Calculated properties

## LuNi$_{5}$ (#191)
SCAN results
net moment: 0.33 μB per atom

## Sr4Zn3Ga (Pmm2)
r2SCAN results
elastic Debye temperature: 192.2 K